DFT results

Formula & Case & Functional & Remark & Mean E$_{seg}$ per solute atom (vs. most stable site in bulk RuAl, negative = bound) [eV] \\
\hline
F at the asymmetric 52.2° grain boundary (3 -4 0)/(2 -11 10) (Σ75) in CsCl-type RuAl & lowest arrangement found, 3.0 solute atoms per nm² & RPBE & not checked against measurements; the solute changed the boundary's structure & -3.72 \\